DFT results

Ag2HgSiTe2Se2 [C2], (010) surface | r2SCAN (remark: may be polar) | surface energy σ: 0.27 J m-2